First-principles data

[DFT-r2SCAN] La2ZnPdO6 in P21/c: electron density of states mass = 1.9 m_e, effective density of conduction states at 300 K = 6.8e+19 per cm³, distance to the next conduction band = 0.00 eV, hole mass = 3.2 m_e, hole density of states mass = 5.2 m_e, effective density of valence states at 300 K = 3e+20 per cm³
[DFT-r2SCAN] Au2RuLa8 in #12: absorption of a small sphere in water (400 to 700 nm) = 19 μm²/μm³, absorption of a small sphere in water (700 to 1350 nm) = 4.3 μm²/μm³
[DFT-r2SCAN] Ti6P2O in #12: colour CIELAB (L*) = 80, colour CIELAB (a*) = -2, colour CIELAB (b*) = 4, colour CIELAB (C*) = 5
[DFT-r2SCAN] AlInPd5 in #123: shear modulus = 44.3 GPa, Young's modulus = 121 GPa, Poisson ratio = 0.37, density = 9.95 g/cm³, hydrostatic bulk modulus = 150 GPa, universal anisotropy index = 0.60
[DFT-r2SCAN] Y4Ga2O9 in Pbcn: electrons per atom (filled shells, O 2p) = 5.0, band centre from the valence band top (filled shells, O 2p) = -1.67 eV
[DFT-r2SCAN] CuPt4Sr2Sb3 in #115: electrons per atom (filled shells, Pt 5d) = 9.2, band centre from the Fermi level (filled shells, Pt 5d) = -3.46 eV, electrons per atom (filled shells, Cu 3d) = 9.8, band centre from the Fermi level (filled shells, Cu 3d) = -2.28 eV, electrons per atom (filled shells, Sb 5s) = 1.7, band centre from the Fermi level (filled shells, Sb 5s) = -10.22 eV
[r²SCAN+rVV10] AuSr6As2N in #14: field gradient Vzz (As) = 5.52 ×10²¹ V/m², field gradient's asymmetry (As) = 0.36, quadrupole coupling size (As) = 41.5 MHz, highest NQR line (As) = 21.2 MHz, field gradient Vzz (N) = -1.46 ×10²¹ V/m², field gradient's asymmetry (N) = 0.80
[DFT-r2SCAN] Al2Ag3Y in #65: permittivity at 633 nm (ε1) = -0.78, permittivity at 633 nm (ε2) = 13
[r²SCAN+U] NiMgGe2O6 in #14: electron density of states mass = 0.37 m_e, effective density of conduction states at 300 K = 5.7e+18 per cm³, distance to the next conduction band of its spin = 1.27 eV, hole mass = 6.1 m_e, hole density of states mass = 7.1 m_e, effective density of valence states at 300 K = 4.7e+20 per cm³
[r²SCAN+rVV10] Sr8Bi5Sb in I-4: states at the Fermi level per eV per atom of its element (Sr 4d) = 0.34, states at the Fermi level per eV per atom of its element (Bi 6s) = 0.006, states at the Fermi level per eV per atom of its element (Bi 6p) = 1.43, states at the Fermi level per eV per atom of its element (Sb 5s) = 0.008, states at the Fermi level per eV per atom of its element (Sb 5p) = 0.92
[DFT-r2SCAN] Pb3NiLu5 in #193: reflectance (450 nm) = 53 %, reflectance (550 nm) = 47 %, reflectance (633 nm) = 52 %, reflectance (650 nm) = 52 %
[r²SCAN+rVV10] ordered Mg0.5Cd0.5Te in #156: mean Bader basin volume (Mg) = 7.4 Å³, mean Bader basin volume (Cd) = 24.2 Å³, mean Bader basin volume (Te) = 45.9 Å³